DFT results

compound	space group	system	method	remark	result
Mg1 O1	-	Ga substitutional on Mg complexed with a Sc substitutional on Mg, charge -1, spin 1/2, about C2v symmetry, nucleus: O with 5 Mg at 2.03 to 2.13 Å and 1 Sc at 2.20 Å, 2.2 Å from the atom with the most spin, mean of 2 alike	DD-PBE0 on HSE06 geometries	-	isotropic ¹⁷O HFCC -1.77 MHz; uniaxial hyperfine constant b of the oxygen-17 nucleus (A∥ = a + 2b) -4.69 MHz; spin-up minus spin-down electron count in the atom's Voronoi cell 0.040 electrons
theta-Al2O3	C2/m	Ga on Al's site next to a vacancy of O, charge +1, spin 1/2, on the Al site with 4 O at a mean 1.77 Å and the O site with 3 Al at a mean 1.83 Å, about Cs symmetry, nucleus: O with 3 Al at 1.77 to 1.89 Å, 3.39 Å from the atom with the most spin, mean of 2 alike	DFT-HSE06	this charge is never the stable one	isotropic ¹⁷O HFCC -6.65 MHz; uniaxial hyperfine constant b of the oxygen-17 nucleus (A∥ = a + 2b) -1.87 MHz; eQV_zz/h at the ¹⁷O nucleus 3.60 MHz; quadrupole asymmetry parameter 0.12; spin-up minus spin-down electron count in the atom's Voronoi cell 0.014 electrons; s-projected spin magnetization within the atom's PAW sphere 0.001 electrons
hafnon (HfSiO4)	-	Ti substitutional on Hf complexed with a Si vacancy defect, charge -1, spin 1/2, about C2v symmetry, nucleus: O with 1 O at 1.31 Å and 2 Hf at 2.14 to 2.81 Å, with the most spin, mean of 2 alike	r²SCAN on HSE06 geometries	in a test radical the isotropic part was over 25% off the all-electron value	isotropic ¹⁷O HFCC -65.5 MHz; uniaxial hyperfine constant b of the oxygen-17 nucleus (A∥ = a + 2b) -85.7 MHz
Hf1 O2	Pca21, #29	O self-interstitial complexed with the O self-interstitial, charge -1, spin 1/2, about C1 symmetry, nucleus: O with 1 O at 1.43 Å and 3 Hf at 2.08 to 2.69 Å, part of the defect, 3.0 Å from the atom with the most spin	DD-PBE0 on HSE06 geometries	this charge is never the stable one; the electron may be partly the host's own	isotropic ¹⁷O HFCC 0.03 MHz; uniaxial hyperfine constant b of the oxygen-17 nucleus (A∥ = a + 2b) -0.37 MHz; eQV_zz/h at the ¹⁷O nucleus -17.4 MHz; spin-up minus spin-down electron count in the atom's Voronoi cell 0.000 electrons
rutile GeO2	-	N substitutional on O complexed with a N substitutional on O, charge 0, spin 1, about C2h symmetry, nucleus: O with 3 Ge at 1.88 to 1.90 Å, 2.47 Å from the atom with the most spin, mean of 2 alike	DFT-HSE06	-	isotropic ¹⁷O HFCC 2.77 MHz; uniaxial hyperfine constant b of the oxygen-17 nucleus (A∥ = a + 2b) -0.65 MHz; eQV_zz/h at the ¹⁷O nucleus 7.62 MHz; quadrupole asymmetry parameter 0.07; spin-up minus spin-down electron count in the atom's Voronoi cell 0.001 electrons; s-projected spin magnetization within the atom's PAW sphere -0.001 electrons
ordered Hf0.5Zr0.5O2	Pc, #7	La substitutional on Hf complexed with an Y substitutional on Hf, polar orthorhombic phase, Hf and Zr in alternate (001) planes, charge -1, spin 1/2, about C1 symmetry, nucleus: O with 2 Hf at 2.05 to 2.14 Å and 1 Zr at 2.16 Å, 4.58 Å from the atom with the most spin	DFT-HSE06	this charge is never the stable one	isotropic ¹⁷O HFCC -3.79 MHz; uniaxial hyperfine constant b of the oxygen-17 nucleus (A∥ = a + 2b) -3.98 MHz; eQV_zz/h at the ¹⁷O nucleus 1.61 MHz; quadrupole asymmetry parameter 0.49; spin-up minus spin-down electron count in the atom's Voronoi cell 0.022 electrons; s-projected spin magnetization within the atom's PAW sphere 0.001 electrons
rutile SnO2	P42/mnm	Cd on Sn's site, charge 0, spin 1, about D2h symmetry, nucleus: O with 2 Sn at 2.04 to 2.05 Å and 1 Cd at 2.15 Å, with the most spin, mean of 4 alike	DFT-HSE06	-	isotropic ¹⁷O HFCC -20.5 MHz; uniaxial hyperfine constant b of the oxygen-17 nucleus (A∥ = a + 2b) -22.0 MHz; eQV_zz/h at the ¹⁷O nucleus 8.57 MHz; quadrupole asymmetry parameter 0.41; spin-up minus spin-down electron count in the atom's Voronoi cell 0.267 electrons; s-projected spin magnetization within the atom's PAW sphere 0.007 electrons
monoclinic ZrO2	P21/c	C on O's site next to Ca on Zr's site, charge -1, spin 1/2, on the O site with 3 Zr at a mean 2.09 Å, about C1 symmetry, nucleus: O with 3 Zr at 2.04 to 2.16 Å, 2.74 Å from the atom with the most spin	PBEsol on HSE06 geometries	-	isotropic ¹⁷O HFCC -6.44 MHz; uniaxial hyperfine constant b of the oxygen-17 nucleus (A∥ = a + 2b) -4.06 MHz; spin-up minus spin-down electron count in the atom's Voronoi cell 0.034 electrons
beta-Ga2O3	-	C substitutional on O complexed with a Mg substitutional on Ga, charge 0, spin 1/2, on the O site with 3 Ga at a mean 1.91 Å and the Ga site with 6 O at a mean 2.00 Å, about C1 symmetry, nucleus: O with 3 Ga at 1.82 to 2.00 Å, 2.74 Å from the atom with the most spin	DFT-HSE06	-	isotropic ¹⁷O HFCC -22.0 MHz; uniaxial hyperfine constant b of the oxygen-17 nucleus (A∥ = a + 2b) -4.50 MHz; eQV_zz/h at the ¹⁷O nucleus 4.68 MHz; quadrupole asymmetry parameter 0.84; spin-up minus spin-down electron count in the atom's Voronoi cell 0.028 electrons; s-projected spin magnetization within the atom's PAW sphere 0.003 electrons
cubic Y2O3	-	H interstitial defect complexed with the O self-interstitial, charge 0, spin 1/2, about C1 symmetry, nucleus: O with 1 O at 2.23 Å and 4 Y at 2.25 to 2.47 Å, part of the defect and with the most spin	DD-PBE0 on HSE06 geometries	this charge is never the stable one	isotropic ¹⁷O HFCC -53.6 MHz; uniaxial hyperfine constant b of the oxygen-17 nucleus (A∥ = a + 2b) -97.3 MHz; eQV_zz/h at the ¹⁷O nucleus -11.7 MHz; spin-up minus spin-down electron count in the atom's Voronoi cell 0.622 electrons
α-quartz SiO2	P3221, #154	As substitutional on Si complexed with a S substitutional on O, charge 0, spin 1/2, about C1 symmetry, nucleus: O with 1 Si at 1.63 Å and 1 As at 1.79 Å, 4.02 Å from the atom with the most spin	r²SCAN on HSE06 geometries	in a test radical the isotropic part was over 25% off the all-electron value	isotropic ¹⁷O HFCC -105 MHz; uniaxial hyperfine constant b of the oxygen-17 nucleus (A∥ = a + 2b) -32.7 MHz
C	Fd-3m	Al on C's site next to O on C's site, charge -2, spin 1/2, about C1 symmetry, nucleus: O with 1 C at 1.29 Å and 1 Al at 1.64 Å, part of the defect, 1.88 Å from the atom with the most spin	r²SCAN on HSE06 geometries	in a test radical the isotropic part was over 25% off the all-electron value	isotropic ¹⁷O HFCC -218 MHz; uniaxial hyperfine constant b of the oxygen-17 nucleus (A∥ = a + 2b) -14.1 MHz
4H-SiC	-	O substitutional on C complexed with a Ti substitutional on Si, 4H polytype, charge +1, spin 1/2, on the hexagonal site of C and the quasi-cubic site of Si, about Cs symmetry, nucleus: O with 3 Si at 1.90 to 1.92 Å and 1 Ti at 2.13 Å, part of the defect, 2.13 Å from the atom with the most spin	DFT-HSE06	-	isotropic ¹⁷O HFCC -1.67 MHz; uniaxial hyperfine constant b of the oxygen-17 nucleus (A∥ = a + 2b) -2.68 MHz; eQV_zz/h at the ¹⁷O nucleus 4.21 MHz; quadrupole asymmetry parameter 0.06; spin-up minus spin-down electron count in the atom's Voronoi cell 0.035 electrons; p-orbital spin population in the atom's PAW sphere 0.004 electrons
Al1 N1	-	O substitutional on N complexed with a Zr substitutional on Al, charge -1, spin 1/2, about Cs symmetry, nucleus: O with 3 Al at 1.78 to 1.96 Å and 1 Zr at 2.11 Å, part of the defect, 2.11 Å from the atom with the most spin	DFT-HSE06	-	isotropic ¹⁷O HFCC 5.86 MHz; uniaxial hyperfine constant b of the oxygen-17 nucleus (A∥ = a + 2b) -1.67 MHz; spin-up minus spin-down electron count in the atom's Voronoi cell 0.009 electrons; s-projected spin magnetization within the atom's PAW sphere -0.001 electrons; p-orbital spin population in the atom's PAW sphere -0.001 electrons
wurtzite ZnO	P63mc	Li on Zn's site next to Mg on Zn's site, charge 0, spin 1/2, about Cs symmetry, nucleus: O with 4 Zn at 1.95 to 1.99 Å, 3.05 Å from the atom with the most spin, mean of 2 alike	r²SCAN on HSE06 geometries	in a test radical the isotropic part was over 25% off the all-electron value	isotropic ¹⁷O HFCC -4.70 MHz; uniaxial hyperfine constant b of the oxygen-17 nucleus (A∥ = a + 2b) -7.28 MHz